Simulation summary

| Compound | Case | Method | Remark | Initial-state Ga 1s binding-energy shift (relative to its element's mean in the defect-free film) [eV] | Initial-state Ga 1s binding-energy shift (relative to the same atom without the defect) [eV] |
|---|---|---|---|---|---|
| low-density amorphous structure of InGaZnO4 at 5.53 grams per cubic centimetre | Ga atom (bonded to 4 O; 3.87 Å from the defect) at an O vacancy holding one H (charge +1; as H on metal; the missing O was bonded to 3 Ga and 1 Zn; nearest metals Ga at 2.1 Å, Zn at 2.2 Å, Ga at 2.4 Å, Ga at 2.5 Å and Ga at 3.1 Å) | r²SCAN | not checked against measurements; a learned potential made the glass; the structure isn't a minimum in HSE06; without the cell's charged background, about 0.2 eV higher per unit of positive charge; with the core hole its sign may differ | 0.31 | 0.13 |